Simulation summary

The band of the N-N stretch of NH2 bonded to N (one mode per cell) at the reacting site after the step N-MoF5* + N2H4 → N-MoF4(NHNH2)* + HF (earlier: MoF6 binds at N-H and loses F as HF; one surface proton had also moved) on β-Si3N4(0001) with 6.0 NH2 and 6.0 NH per nm² (1.5 nm² cell) was studied in PBEsol (remark: such values missed their lab check in r2SCAN+rVV10; the product may have lower forms), where its harmonic vibrational wavenumber ν̃ equals 1215 cm-1.
A gain peak (mostly the Si-H stretch of SiH bonded to three Si) in the infrared difference spectrum (after less before, reacting groups only, field normal to the surface, 20 cm-1 line width) of the step BH3(g) → BH2* + H* (at neighbouring atoms of two dimers in one row (bare Si and bare Si)) on H/Si(001)-(2×1) (fully covered apart from the reacting sites) (computational cell 2.4 nm² in area) was studied in r2SCAN+rVV10 (remark: the product may have lower forms), where its harmonic vibrational wavenumber ν̃ equals 2187 cm-1.
La replacing Hf paired with Si replacing Hf in monoclinic hafnium(IV) oxide (charge -1, C1 symmetry, local vibrational mode: the 2nd highest of 3) was studied in PBEsol at r2SCAN's lattice (remark: its lab check passed, but had no case like this; the structure may be metastable in r2SCAN), where its ω_harm equals 852 cm-1.
N replacing P paired with O replacing P in indium monophosphide (charge +1, Cs symmetry, local vibrational mode: the 3rd highest of 6, shared by the defect's N and O) was studied in HSE06 at r2SCAN's lattice (remark: the structure may be metastable in r2SCAN), where its harmonic vibrational frequency (64-site supercell, single k-point) equals 405 cm-1.
The band of the C-C stretch of CH3 bonded to C (mixed with the C-C stretch of C bonded to three C and Ru; skeletal bend at Ru bonded to six C and O; the lower in wavenumber of 2 such; one mode per cell) at the reacting site after the step Ru(dmbd)(CO)3 → Ru(dmbd)(CO)2* + CO (dmbd = 2,3-dimethylbutadiene) on hydroxylated α-Al2O3(0001), with 15.3 bridging OH per nm² (1.4 nm² cell) was studied in r2SCAN+rVV10 (remark: such values missed their lab check in r2SCAN+rVV10; the product may have lower forms), where its harmonic vibrational wavenumber ν̃ equals 739 cm-1 and its harmonic frequency of the deuterated isotopologue (D replacing H) equals 656 cm-1.
Within RPBE at r2SCAN's lattice, vanadium (V, which isn't a vacancy) on Si's site next to interstitial C in 4H-SiC (P63mc) (4H polytype, charge +3, Cs symmetry, local vibrational mode: the 3rd highest of 4, mostly of atoms other than the defect's C, in a phonon gap) (remark: its lab check passed, but had no case like this) is found to have an ω_harm of 674 cm-1.
Within r2SCAN+rVV10, the band of the Co-C stretch of CH bonded to two C and Co (one mode per cell) at the reacting site after the step CoCp(CO)2 → Co(C5H5)(CO)* + CO* on clean Mo(110) (computational cell 1.1 nm² in area) (remark: such values missed their lab check in r2SCAN+rVV10; the product may have lower forms) is found to have a harmonic vibrational wavenumber ν̃ of 361 cm-1 and a harmonic frequency of the deuterated isotopologue (D replacing H) of 340 cm-1.
The band of the antisymmetric C-H stretch of CH2 bonded to two C (mixed with the C-H stretch of CH bonded to two C and Ir; 3 modes per cell) at the reacting site after the step O-H* + Ir(EtCp)(cod) → O-Ir(cod)* + EtCpH (cod = 1,5-cyclooctadiene) on α-cristobalite SiO2(101) surface with 4.9 single silanol groups per nm² (computational cell 1.6 nm² in area) was studied in PBEsol (remark: such values missed their lab check in r2SCAN+rVV10; another conformer than in r2SCAN+rVV10; the product may have lower forms), where its intensity-weighted ⟨ν̃_harm⟩ equals 3011 cm-1.
Within r2SCAN+rVV10, a gain peak (mostly the antisymmetric C-H stretch of CH3 bonded to C) in the infrared difference spectrum (after less before, reacting groups only, field normal to the surface, 20 cm-1 line width) of the step Ge-H* + Hf(NEtMe)4 → Ge-NEtMe* + HfH(NEtMe)3 on H/Ge(100)-(2×1) at 1 ML coverage (one H on each dimerized Ge) (computational cell 1.3 nm² in area) (remark: the product may have lower forms) is found to have a harmonic vibrational wavenumber ν̃ of 3100 cm-1.
Ca on Zr's site next to Si on Zr's site in monoclinic ZrO2 (P21/c) (charge -2, C1 symmetry, local vibrational mode: the highest of 3, mainly a stretch of O-Si) was studied in RPBE at r2SCAN's lattice (remark: its lab check passed, but had no case like this), where its ω_harm equals 956 cm-1.
Hf replacing La paired with interstitial H in hexagonal lanthanum sesquioxide (P-3m1) (charge 0, at a 4-fold site of O, Cs symmetry, local vibrational mode: the highest of 5) was studied in r²SCAN, where its ω_harm equals 1083 cm-1, its harmonic vibrational frequency (70-site supercell, single k-point) equals 1082 cm-1 and its ω_harm (defect H → D) equals 781 cm-1.
A loss peak (mostly the O-H stretch of OH bonded to Ga and In) in the infrared difference spectrum (after less before, reacting groups only, field normal to the surface, 20 cm-1 line width) of the step O-H* + Si2Cl6 → O-Si(SiCl3)Cl2* + HCl (SiCl3 = trichlorosilyl) on amorphous InGaZnO4 surface carrying 6.9 × 10¹⁴ OH/cm² (computational cell 1.2 nm² in area) was studied in r2SCAN+rVV10 (remark: such values missed their lab check in r2SCAN+rVV10; one small patch, and a learned potential made the glass; the product may have lower forms), where its harmonic vibrational wavenumber ν̃ equals 3772 cm-1.
The band of the C-C stretch of CH bonded to two C and Co (the lower in wavenumber of 2 such; one mode per cell) at the reacting site after the step CoCp(CO)2 → Co(C5H5)(CO)* + CO* on clean Ru(0001) (computational cell 1.0 nm² in area) was studied in r2SCAN+rVV10 (remark: such values missed their lab check in r2SCAN+rVV10; the product may have lower forms), where its harmonic vibrational wavenumber ν̃ equals 1131 cm-1 and its harmonic frequency of the deuterated isotopologue (D replacing H) equals 1074 cm-1.
Sn replacing Ga paired with interstitial F in gallium mononitride (charge 0, Cs symmetry, local vibrational mode: the highest of 6, mostly of atoms other than the defect's F) was studied in r²SCAN, where its ω_harm equals 814 cm-1.
Within PBEsol, the band of the symmetric Cu-N stretch of N bonded to two C and two Cu (mixed with the motion of the slab's own bonds; one mode per cell) at the reacting site after the step SiMe3(NMe2) → SiMe3* + NMe2* on clean Cu(110) (computational cell 1.1 nm² in area) (remark: such values missed their lab check in r2SCAN+rVV10; the product may have lower forms) is found to have a harmonic vibrational wavenumber ν̃ of 300 cm-1.
Si on Al's site next to interstitial N in wurtzite AlN (P63mc) (charge 0, Cs symmetry, local vibrational mode: the highest of 2, an asymmetric N-N-Si stretch) was studied in r²SCAN, where its ω_harm equals 1208 cm-1, its ν̃_harm (¹⁴N → ¹⁵N at the defect's N) equals 1181 cm-1, its harmonic frequency with the defect's ²⁸Si replaced by ³⁰Si equals 1204 cm-1 and its harmonic wavenumber ν̃ with one nitrogen-14 atom 1.48 Å from the defect's nitrogen replaced by nitrogen-15 equals 1200 cm-1.
Within r2SCAN+rVV10, the band of the C-C stretch of CH bonded to two C and Ru (mixed with the bend of CH bonded to two C and Ru; the higher in wavenumber of 2 such; 4 modes per cell) at the reacting site after the step RuCp2 → C10H9Ru* + H* (RuCp2 dissociates at a C-H bond of a ring) on (2×2)-O/Ir(111), 0.25 ML in fcc hollow sites (computational cell 1.0 nm² in area) (remark: such values missed their lab check in r2SCAN+rVV10; the product may have lower forms) is found to have an intensity-weighted ⟨ν̃_harm⟩ of 1372 cm-1 and a harmonic frequency of the deuterated isotopologue (D replacing H) of 1345 cm-1.
Al replacing Zn paired with Sn replacing Zn in zinc monoxide (charge +1, Cs symmetry, local vibrational mode: the 2nd highest of 7) was studied in r²SCAN (remark: its lab check passed, but had no case like this; the structure may be metastable in r2SCAN), where its ω_harm equals 717 cm-1.
The band of the N-H stretch of NH bonded to N and two Rh (one mode per cell) at the reacting site after the step N2H4 → NHNH2* + H* (N2H4 dissociates at a bond to H) on clean Rh(111) (computational cell 1.0 nm² in area) was studied in r2SCAN+rVV10 (remark: such values missed their lab check in r2SCAN+rVV10; the product may have lower forms), where its harmonic vibrational wavenumber ν̃ equals 3406 cm-1, its anharmonic wavenumber estimated from a Morse potential equals 3232 cm-1 and its harmonic frequency of the deuterated isotopologue (D replacing H) equals 2493 cm-1.
Within HSE06 at r2SCAN's lattice, Si replacing Ga paired with a missing As atom in gallium monoarsenide (charge 0, Cs symmetry, local vibrational mode: the 3rd highest of 3) (remark: may lie within the host's longitudinal optical band) is found to have a harmonic vibrational frequency (64-site supercell, single k-point) of 305 cm-1.
Within RPBE at r2SCAN's lattice, B on Be's site next to interstitial H in wurtzite BeO (P63mc) (charge 0, Cs symmetry, local vibrational mode: the 2nd highest of 3, a bend or wag of H across its bond to B) is found to have an ω_harm of 1798 cm-1.